Calculated properties

Calculations on SrZn2Ga2N4 (P4/m) with r²SCAN yield a theoretical band gap of 1.50 eV.